r2SCAN meta-GGA gives Ba on Bi's site in Aurivillius-phase SrBi2Ta2O9 (Cmc21) (remark: this charge state isn't settled) a distance from the Ba atom to its nearest neighbour, O (charge +3) of 2.63 Å, a displacement of the Ba atom from the lattice site (charge +3) of 0.89 Å, a distance from the Ba atom to its nearest neighbour, O (charge -1) of 2.64 Å and a displacement of the Ba atom from the lattice site (charge -1) of 0.56 Å.